Mg4 N4 Zr1 (#215), +1.5% biaxial strain in the (001) plane, other dimensions held by optB88-vdW -> harmonic mean of the directional hole effective masses 1.206 m_0, elastic strain energy 5.527 meV/atom, mean in-plane stress (negative in compression) 4.190 GPa
bismuth stannate (#227), on the lattice of Bi2Ru2O7 by r²SCAN -> harmonic mean of the directional hole effective masses 2.915 m_0